interstitial O near the interface of amorphous HfO2 on amorphous InGa3Zn2O8 (0.1 Å into the amorphous HfO2 from interface 2, bonded to 1 In + 2 O at charge +2, bonded to 2 Ga + 1 In + 1 Zn at charge -2) was studied in TASK (remark: one site in one model; shallow levels aren't counted; the defect moves or rebonds away from this site), where its most stable defect charge state with the Fermi energy at the amorphous InGa₃Zn₂O₈ valence-band edge equals 0.00 e and its q at EF = E_CBM of amorphous InGa₃Zn₂O₈ equals -2 e. F adsorbed on free-standing single-layer 2H-WTe₂ was studied in rev-vdW-DF2 (remark: a carrier spreads over the cell; one charge is never the lowest in HSE06 (negative U); its spin or shape changed in this method; such values missed their lab check), where its E(+1/0) - E_VBM equals 0.10 eV, its E_CBM - E(+1/0) equals 1.00 eV, its (+1/0) charge transition level relative to the vacuum level equals -4.80 eV, its E(0/-1) - E_VBM equals 0.34 eV, its E_CBM - E(0/-1) equals 0.76 eV and its (0/-1) charge transition level relative to the vacuum level equals -4.56 eV. Within HSE06-D3(BJ)//r2SCAN+rVV10 with a ωB97M-V cluster correction, the reaction N-H* + AlCl3 → N-AlCl2* + HCl (first ligand exchange) on Si(100)-(2×1) with one Si–NH₂ and one Si–H on every dimer (same-side NH₂ ordering along the row) (1.18 nm² cell) (remark: not checked against measurements) is found to have a reactant adsorption energy (negative if bound) of -2.15 eV, a ΔE_rxn (separated reactants → separated products) of -0.89 eV, a reaction energy from isolated reactants to adsorbed products (before desorption) of -1.24 eV and an E_des of the gas-phase product of 0.35 eV. Within r2SCAN+rVV10, a bilayer of GaSe-type GaInS2 (S-Ga-In-S from the bottom) on GaSe with its upper layer shifted 5/12 of the cell's long diagonal from AbbA AccA stacking (sites lettered from the bottom, anions in capitals, strained to a common lattice, AbbA BaaB is at 1/3) (remark: not checked against measurements) is found to have an energy difference from the AbbA BaaB stacking of 8.17 meV per unit cell, an interlayer separation measured between the facing planes of atoms of 3.299 Å and a Δφ (electrostatic potential in vacuum, above minus below) of -398.0 mV. Within optB88-vdW//rev-vdW-DF2, the reaction RhCp(CO)2(g) + 1/2 CH3OH(g) → Rh(s) + CpH(g) + 1/2 HCHO(g) + 2 CO(g) (remark: this method missed its lab check, putting depositions too far uphill) is found to have a reaction energy (electronic) of 1.82 eV, a free energy change of the reaction at 200 °C, 1 bar of each gas of 0.30 eV, a free energy change of the reaction at 300 °C, 1 bar of each gas of 0.02 eV and a free energy change of the reaction at 400 °C, 1 bar of each gas of -0.26 eV. the Si_2Ge≡Ge• dangling bond with added F, near the SiO₂/relaxed Si₀.₇₅Ge₀.₂₅(001) interface (1.4 Å into the Si0.75Ge0.25 from interface 1) was studied in r2SCAN (remark: one site in one model; the site was built around H, so may be tight; a lower structure may be missing; not checked against measurements), where its passivation reaction energy relative to F₂ molecules, with the Fermi level at Si₀.₇₅Ge₀.₂₅ midgap (negative if exothermic) equals -3.81 eV and its passivation energy E_pass (HF in, 1/2 H₂ out, negative = exothermic) at midgap Fermi level of Si₀.₇₅Ge₀.₂₅ equals -0.99 eV. (Li, Y) co-doped layered hexagonal ZnO with 16.7% Li and 16.7% Y on the cation sites, layers held flat (stress-free, one quasi-random Zn32Li8Y8O48 cell) was studied in LDA (remark: not checked against measurements), where its energy relative to the wurtzite phase equals 65.5 meV per formula unit. Within PBEsol, the band of the bend of OH bonded to Si (mixed with the Si-O stretch of OH bonded to Si; one mode per cell) at the reacting site after the step O-HfCl3* + H2Se → O-HfCl2(SeH)* + HCl (earlier: HfCl4 binds at O-H and loses Cl as HCl) on Q³ α-cristobalite SiO₂(101) surface (4.9 SiOH nm⁻²) (1.6 nm² cell) (remark: not checked against measurements; the product may have lower forms; rough, from few k-points) is found to have an infrared band strength per cell, summed over the two in-plane axes of 28 km/mol. An O atom (bonded to 2 Ga and 1 Zn; 2.79 Å from the defect) at an O vacancy (charge 0; the missing O was bonded to 3 Ga and 1 Zn; nearest metals Ga at 1.4 Å, Ga at 1.8 Å, Zn at 2.6 Å, Ga at 2.8 Å and Ga at 3.5 Å) in non-crystalline Ga-Zn oxide of metal composition Ga:Zn = 5:1 was studied in HSE06 on r2SCAN geometries (remark: such values missed their lab check; a learned potential made the glass; includes a lasting rearrangement of the glass), where its NQCC C_Q for ¹⁷O equals 5.99 MHz. O at a vacancy of W near W on Si's site in W5Si3 (I4/mcm) (replacing one 8h Si atom) was studied in PBEsol + defect scattering theory (remark: not checked against measurements; spin-orbit coupling would change it), where its orientationally averaged specific residual resistivity (dilute limit) equals 92.8 μΩ cm per at.%. Within HSE06, a nearest-neighbor Hᵢ–Al_Zr pair in baddeleyite (ZrO₂) (charge -1, spin 1/2, about C1 symmetry, nucleus: O with 4 Zr at 2.16 to 2.28 Å, 2.18 Å from the atom with the most spin) (remark: this charge is never the stable one) is found to have a ¹⁷O hyperfine coupling (Axx + Ayy + Azz)/3 of 0.83 MHz, an A_dip(¹⁷O) (A∥ = A_iso + 2A_dip) of -6.18 MHz, a local spin population from Voronoi analysis of 0.071 electrons and a p-projected spin magnetization within the atom's PAW sphere of 0.015 electrons. Within r2SCAN on HSE06 geometries, the Cu_Mg defect in MgO (Fm3̄m) (charge +1, spin 1, about Oh symmetry, nucleus: O with 1 Cu at 2.03 Å and 5 Mg at 2.11 to 2.21 Å, 2.03 Å from the atom with the most spin, mean of 6 alike) (remark: in a test radical the isotropic part was over 25% off the all-electron value) is found to have a ¹⁷O hyperfine coupling (Axx + Ayy + Azz)/3 of -24.3 MHz and an A_dip(¹⁷O) (A∥ = A_iso + 2A_dip) of -13.7 MHz. Within HSE06, a nearest-neighbor N_O–Li_Zn pair in InGaZnO₄ (P2/m) (with its cations ordered, on the O site with 2 Ga + 2 Zn neighbours at a mean 2.03 Å, net spin 2 μB at charge +2 and 1 μB at charge +1, in a metastable form at charge +1) (remark: one charge is never the lowest (negative U)) is found to have an E(+2/+1) - E_VBM of 1.15 eV and an E_CBM - E(+2/+1) of 1.87 eV. Within PBEsol on rescaled r2SCAN geometries, a freestanding [110]-oriented nanowire, 0.64 nm in diameter, of ScAl (Pm3̄m) (8 atoms per repeat, as Al4Sc4) (remark: this method missed its lab check on elements' work functions) is found to have a work function Φ of 3.26 eV. the reaction CH3C(CH2)NH2* → CH3C(CH)NH2* + H* on Co/Si-terminated CoSi2(110) was studied in r2SCAN+rVV10//rev-vdW-DF2 (remark: not checked against measurements), where its ΔE_rxn (species adsorbed separately) equals -0.08 eV. The reaction Ga* + 3 F* + Ga(NMe2)3(g) → Ga vacancy + GaF2(NMe2)(g) + GaF(NMe2)2(g) at a top Ga atom (originally bonded to 6 F) on GaF3(01-12) at its sixfold site (2.01 nm² cell) was studied in RPBE//r2SCAN+rVV10 (remark: r2SCAN+rVV10 missed its lab check on which materials etch), where its overall reaction energy, normalised to the number of atoms removed equals 1.47 eV.